Calculated properties

[RPBE//r2SCAN+rVV10] (110) facet of MgF2, reaction Mg* + 2 F* + 2 CF3COOH(g) → Mg vacancy + Mg(CF3COO)2(g) + 2 HF(g) at a top Mg atom (originally bonded to 5 F), surface area of 1.58 nm² per cell (remark: r2SCAN+rVV10 missed its lab check on which materials etch): overall reaction energy per atom removed = 3.69 eV
[LDA on r2SCAN+rVV10 geometries] a shorted capacitor of polar (Pca21) HfO2 (001) between Ti-ended TiN(111) electrodes, 8 cation planes thick, rock-salt TiN strained to fit the film, abrupt single-domain model, polarization counted from cubic fluorite, with 1 O removed for each outermost cation at its top interface, at the top electrode (remark: the same calculation in r2SCAN+rVV10 missed its lab check; electrons in the film probably pin an interface's barrier; includes any change in the interface's bonding): change in the electron barrier on polarization switching (pointing away from the electrode minus toward it) = 0.74 eV
[PBEsol on HSE06 geometries] Ge, complex formed by Bi at a substitutional site and S at a substitutional site (Bi_Ge–S_Ge), at the measured lattice, charge 0, spin 1/2, about Cs symmetry, nucleus: Ge with 4 Ge at 2.45 Å, 6.15 Å from the atom with the most spin, mean of 2 alike (remark: this charge is never the stable one; sensitive to the k-mesh): net spin on the atom (in its Voronoi cell) = 0.025 electrons
[r2SCAN ΔSCF on r2SCAN+rVV10 geometries] fluorinated monoclinic HfO2(-111), with 18.3 F per nm², C atom (bonded to 3 H and N; 1.7 Å above the adsorbate-free surface's top heavy atom) of intact adsorbed HfCp(NMe2)3, coverage 0.76 per nm² (remark: its lab check passed, but had no case like this; the surface is metastable, as it has a lower form; a bond of the surface opens): core-level C 1s binding energy (from the vacuum level of the adsorbate-free surface, calibrated to one measured line) = 291.45 eV
[PBEsol ΔSCF on r2SCAN+rVV10 geometries] hydroxylated wurtzite ZnO(0001) (5.6 bridging OH/nm²), C atom (in C6H18HfN3; bonded to 3 H and N; one of 6 alike) of the adsorbed product of the step O-H* + Hf(NMe2)4 → O-Hf(NMe2)3* + HNMe2, adsorbate coverage of 0.92 per nm² (remark: not checked against measurements; the slab has an unscreened polarization field; the product may have lower forms): core-level C 1s binding-energy shift (relative to C bonded to 3 H and N in gaseous Hf(NMe2)4, a mean over 8 such atoms) = -1.90 eV
[HSE] normal spinel Al2MgO4, Pd-on-Mg substitution (Pd_Mg) (remark: a charge may not be stable; the carriers may be the host's own): highest stable charge = 2 e
[RPBE] single ruthenium adatom on Ta(110) whose surface layer is a quarter Ge (remark: the same calculation in r2SCAN+rVV10 missed its lab check on metal adatoms; the clean slab's structure differs between functionals; the added element's arrangement is assumed): adsorption energy from the free atom (negative if bound) = -6.190 eV
[r2SCAN+rVV10] a 4-atom Sb cluster on Si(100)-(2×1), with one H on each dimer atom, lowest flat-lying form (remark: the flat form isn't level): shortest Sb-Sb distance within the cluster = 2.77 Å, shortest distance to a surface H atom = 2.96 Å, net Bader charge on the cluster = 0.08 e, net Hirshfeld spin moment on the cluster = 0.0 μB, adhesion energy against the free cluster frozen in this shape (positive if bound) = 0.50 eV
[LAK on r2SCAN geometries] a-In–Ga–Zn–O with cation ratio In:Ga:Zn = 3:2:1, O atom (bonded to 3 In and 1 Ga at 2.08 to 2.24 Å), defect-free quenched configuration #8 (remark: such values missed their lab check; a learned potential made the glass; the sign means little, as η is near 1): quadrupole coupling C_Q of ¹⁷O = -2.23 MHz
[transition-state theory on r2SCAN+rVV10] borosilicate glass with a 4:15 molar ratio of boron to silicon (model composition Si30B8O72), one NH3 molecule, at one cell's bottleneck, in a ring of 7 Si, 1 B and 8 O atoms, centred 2.19 Å from the nearest atom of the undisturbed glass, closest contact H to O 2.04 Å (remark: not checked against measurements; the glass is a bond-switching model; a lower path may be missing; uncertain by an order of magnitude or more; a real film may be far more permeable): log10 of the permeability in mol/(m s Pa) (that cell's, dilute gas, 200 °C) = -25.9, log10 of the permeability in mol/(m s Pa) (that cell's, dilute gas, 400 °C) = -22.9, log10 of the permeability in mol/(m s Pa) (that cell's, dilute gas, 900 °C) = -19.7
[transition-state theory with Eckart tunneling on ωB97M-V//ωB97X-D3(BJ)] gas-phase reaction Ti(CH3O)2F2 + CH3OH → Ti(CH3O)3F + HF (remark: this method missed its lab check on rates): log10 of the reaction probability per collision (100 °C, high-pressure limit) = -8.8, log10 of the reaction probability per collision (200 °C, high-pressure limit) = -8.2, log10 of the reaction probability per collision (300 °C, high-pressure limit) = -7.7, log10 of the reaction probability per collision (400 °C, high-pressure limit) = -7.4
[r2SCAN molecular dynamics] Si0.5Ge0.5(100)-(2×1) with one H on each dimer atom, then O added at 0.8 per nm², recoil ejection of SiH from the surface, kick along the outward normal to the group SiH as a whole, which has 1 Si-Si, 1 Si-Ge and 1 Si-O bonds to the surface and whose Si lies 1.38 Å below the highest atom, 1.22 nm² cell at 0 K, one trajectory after a recoil of 11.85 eV: force pulling the SiH back (at 6.12 fs) = 4.80 eV/Å, force pulling the SiH back (at 12.2 fs) = 6.32 eV/Å, force pulling the SiH back (at 20.71 fs) = 4.37 eV/Å, force pulling the SiH back (at 29.8 fs) = 2.86 eV/Å, force pulling the SiH back (at 42.01 fs) = 1.63 eV/Å, force pulling the SiH back (at 57.04 fs) = 0.99 eV/Å
[DD-PBE0 on HSE06 geometries] bixbyite O3Y2, complex formed by a N-on-O substitution and an Y vacancy defect (N_O–Vac_Y), charge -3, spin 1/2, on the Y site with 6 O at a mean 2.28 Å, about C1 symmetry, nucleus: Y with 1 N at 2.22 Å and 5 O at 2.27 to 2.36 Å, 2.22 Å from the atom with the most spin (remark: the isotropic part lacks core polarization): isotropic ⁸⁹Y hyperfine coupling a = 6.50 MHz, axial ⁸⁹Y hyperfine coupling b (A∥ = a + 2b) = -1.32 MHz
[r²SCAN] a-In–Ga–Zn–O with cation ratio In:Ga:Zn = 5:1:6, 16 O atoms (those within 4 Å of the defect) at an O vacancy with one H 2.7 Å away (charge -1; as H on metal; the missing O was bonded to 1 In, 1 Ga and 1 Zn; the metals nearest to the vacant site are Ga at 1.6 Å, Zn at 1.7 Å, In at 2.3 Å, Zn at 3.2 Å and Zn at 3.7 Å) (remark: not checked against measurements; a learned potential made the glass; it may ionize in a larger cell; metals trap two of the electrons, and in HSE06 such forms are almost never as stable as charge +1; without the cell's charged background, about 0.2 eV higher per unit of positive charge): mean initial-state O 1s binding-energy shift (relative to the same atoms without the defect) = -0.18 eV
[r2SCAN+rVV10//rev-vdW-DF2] H2O* dissociation into OH* + H* on the Rh(111) surface at an acac coverage of 1.9 nm⁻², 1.57 nm² cell, acac: acetylacetonate (remark: not checked against measurements; the slab's lower magnetic state isn't used): reaction energy (each species adsorbed separately) = 0.16 eV
[r2SCAN+rVV10] AlN(0001), with three F for every four top Al atoms, after replacing 3.0 N per nm² by 3 F each, 1.00 nm² cell (remark: a rebuilt layer, which a real surface needn't reach; from a provisional projection; the polar slab has an unscreened field): mean F-Al ICOHP (added F bonded to 2 Al, with at least one of those over 0.6 Å above it) = -4.93 eV, mean F-Al bond order ICOBI (added F bonded to 2 Al, with at least one of those over 0.6 Å above it) = 0.36